Compound, Symmetry, System, Theory, Calculated E_gap [eV]
orthorhombic V2PdSi2, "Immm, No. 71", -, r²SCAN, 0.00
tetragonal Pt2CoAl3, "P4/mmm, No. 123", "+1.5% [110] uniaxial strain, lateral dimensions fixed", r²SCAN, 0.00
tetragonal Cs2MgH4, "I4/mmm, No. 139", uniaxial strain ∥ [100]: +1.6%, HSE, 3.93
monoclinic LaY3Pd4O10, "Pm, No. 6", ε_biax = +2.4% in the (001) plane, optB88-vdW, 1.01